Simulation summary

YCd$_{2}$ in P6/mmm, +1.5% isotropic strain within the (11$\bar{2}$0) plane by PET-MAD-S 1.6 (machine-learned potential) => energy relative to the unstrained structure 3.443 meV/atom, ⟨σ$_{∥}$⟩ (tension positive) 1.470 GPa
rock-salt NaBr in Fm-3m by PBEsol0 => theoretical band-gap energy 5.99 eV; vs experiment: band gap 7.5 eV (NaCl structure, approximate value)